Simulation summary

We ran r2SCAN+rVV10 on a (010)-oriented orthorhombic InGa2Cl7 surface [No. 33] (Cl-terminated, with a half layer of Cl and Cl beneath, from the bulk band edges) and found that its electron affinity is 3.12 eV.

When a (110)-oriented cubic Cu3N surface [No. 221] (CuN-terminated, with 2 Cu beneath, from the bulk band edges) is calculated with r²SCAN, the electron affinity is 5.37 eV.

When the (0001) surface of CuSbS3 [R-3] (ending in 3 S over Cu, from the bulk band edges) is calculated with HSE06, the electron affinity is 5.48 eV.

We ran r2SCAN+rVV10 on a (010)-oriented orthorhombic Ba2LaAlTe5 surface [No. 36] (LaTe-terminated, with Te beneath, from the bulk band edges) and found that its electron affinity is 3.73 eV.

We ran r²SCAN on the (101) surface of Ca3Ga2O6 [I4/mmm] (ending in GaO over O, from the bulk band edges) and found that its electron affinity is 2.86 eV.

We ran r²SCAN on the (100) surface of Rb2WO4 [C2/m] (ending in Rb over O, from the bulk band edges) and found that its electron affinity is -0.27 eV.

When a (110)-oriented orthorhombic Ca3Cu2O5 surface [No. 71] (terminated by a half layer of O, with Ca3Cu2O3 beneath, from the bulk band edges) is calculated with r²SCAN, the electron affinity is 3.91 eV.

When the (01-1) surface of In4Sn3O12 [P1] (ending in O over O, 2 O and O, from the bulk band edges) is calculated with HSE06, the electron affinity is 5.14 eV.

We ran r²SCAN on a (101)-oriented tetragonal NaMgAs surface [No. 129] (Na-terminated, with Mg beneath, from the bulk band edges) and found that its electron affinity is 1.85 eV.

We ran HSE06 on the (001) surface of Hf7ZrO16 [P-1] (ending in 2 O over 2 Hf, 2 O, 2 O and HfZr, from the bulk band edges) and found that its electron affinity is 2.01 eV.

We ran r2SCAN+U on a (101)-oriented triclinic MgVF6 surface [No. 2] (F-terminated, with 2 F beneath, from the bulk band edges) and found that its electron affinity is 6.40 eV.

We ran r²SCAN on the (201) surface of Ho2O3 [Ia-3] (ending in O over Ho, HoO2, 2 O and O, from the bulk band edges) (remark: 4f levels left out) and found that its electron affinity is 1.67 eV.

When a (111)-oriented half-Heusler TbNiSb surface (Sb-terminated, with Ni beneath, from the bulk band edges) is calculated with HSE06 (remark: 4f levels left out), the electron affinity is 4.66 eV.

When a (112)-oriented triclinic C10H20CaN2O8S2 surface [No. 2] (O-terminated, with H beneath, from the bulk band edges) is calculated with HSE06, the electron affinity is 1.01 eV.

When the (110) surface of In3GaP4 [P-43m] (ending in P over 2 In, from the bulk band edges) is calculated with r²SCAN, the electron affinity is 4.11 eV.

When a (001)-oriented monoclinic YAg3P2S8 surface [No. 15] (S-terminated, with 2 S, P and S beneath, from the bulk band edges) is calculated with HSE06, the electron affinity is 4.18 eV.